When the (010) surface of CdSiPAs [Cc] (12.2 Å film) is calculated with GGA-PBEsol, the E$_{surf}$ is 0.70 J/m². We ran GGA-PBEsol on monoclinic La$_{8}$AsP$_{3}$Se$_{4}$ [C2, no. 5] and found that its density of states within about 0.4 eV of the Fermi energy is 0.405 states/eV per atom and its ΔH$_{mix}$ relative to La$_{2}$AsSe (C2/c) and La$_{2}$PSe (C2/c) is 0.693 meV/atom. When the point defect Al$_{\mathrm{i}}^{×}$ in tetragonal Mg$_{9}$In$_{2}$Al [P4/mmm, no. 123] (periodic cell with 48 atoms) is calculated with r2SCAN meta-GGA, the density of states within about 0.4 eV of the Fermi energy is 0.371 states/eV per atom. When the (010) surface of monoclinic RuRh$_{2}$Co$_{2}$Al$_{5}$ [Cm, no. 8] (d$_{slab}$ = 8.2 Å) is calculated with GAM, the density of states within about 0.2 eV of the Fermi energy is 0.639 states/eV per atom. When trigonal AgCuF$_{6}$ [P312, no. 149] is calculated with r2SCAN+D4, the theoretical largest eigenvalue gap in the neighborhood of the Fermi level is 0.757 eV and the theoretical HOMO-LUMO energy gap ΔE$_{HL}$ is 0.757 eV. When the point defect Cd$_{\mathrm{Au}}$ in trigonal La$_{3}$AuGa$_{3}$Ge$_{2}$ [P31m, no. 157] (sublattice concentration 1/6) is calculated with GGA-PBEsol, the density of states within about 0.4 eV of the Fermi energy is 0.469 states/eV per atom. We ran GGA-PBEsol on tetragonal ordered Ca$_{2}$Au$_{3}$InAl$_{3.5}$Ga$_{0.5}$ [I$\bar{4}$2m, no. 121] and found that its density of states within about 0.4 eV of the Fermi energy is 0.404 states/eV per atom and its ΔH$_{mix}$ relative to Ca$_{2}$Au$_{3}$InGa$_{4}$ (P$\bar{4}$m2) and Ca$_{2}$Au$_{3}$InAl$_{4}$ (P$\bar{4}$m2) is 7.000 meV/atom. When the (0001) surface of rhombohedral Ta$_{5}$Mo$_{2}$ [R$\bar{3}$m, no. 166] (d$_{slab}$ = 6.5 Å) is calculated with TM, the WF is 3.70 eV. When the point defect Ge$_{\mathrm{Ga}}$ (site 2 of 2) in triclinic ordered AgCd$_{0.5}$Zn$_{1.5}$GaS$_{4}$ [P1, no. 1] (sublattice concentration 1/4) is calculated with SevenNet-l3i5 (machine-learned potential), the ΔE$_{sub}$ is 1.17 eV. We ran r2SCAN meta-GGA on monoclinic TiWCoPtSi$_{4}$ [Cm, no. 8] and found that its density of states within about 0.4 eV of the Fermi energy is 0.493 states/eV per atom. We ran GGA-PBEsol on the (100) surface of tetragonal Na$_{2}$MgSnSe$_{4}$ [I$\bar{4}$, no. 82] (d$_{slab}$ = 17.2 Å) and found that its nearest-neighbor distance averaged over all atoms is 2.627 angstrom, its distance between the top and bottom atomic planes of the slab is 16.69 angstrom and its minimum interatomic distance is 2.458 angstrom. We ran HSEsol+SOC on the (11-20) surface of Ta3TiC2Sn2 [P3m1] (6.4 Å film) (remark: doubtful: it includes the strain energy of another functional's geometry) and found that its E$_{surf}$ is 2.36 J/m². When the (100) surface of monoclinic Y$_{5}$SiSe$_{5}$ [C2/m, no. 12] (d$_{slab}$ = 6.1 Å) is calculated with GGA-PBEsol, the E$_{surf}$ is 1.34 J/m². When hexagonal Nb$_{4}$AlGeC$_{2}$ [P$\bar{6}$m2, no. 187] is calculated with rev-vdW-DF2 (remark: doubtful: it includes the strain energy of another functional's geometry), the formation enthalpy is -0.56 eV/atom. When the point defect Cl$_{\mathrm{Te}}$ (3-fold site) in rhombohedral Fe$_{3}$Te$_{4}$ [R$\bar{3}$, no. 148] (sublattice concentration 1/16) is calculated with GGA-PBEsol, the ΔE$_{sub}$ is -0.38 eV. When the point defect Cd$_{\mathrm{Mn}}$ in cubic YMnCo$_{4}$ [F$\bar{4}$3m, no. 216] (sublattice concentration 1/4) is calculated with r2SCAN meta-GGA, the density of states within about 0.4 eV of the Fermi energy is 0.844 states/eV per atom, the spin polarization near E$_{F}$ is -58.91 %, the net spin magnetic moment per cell is 36.27 μB and the maximum local spin moment is 3.986 μB.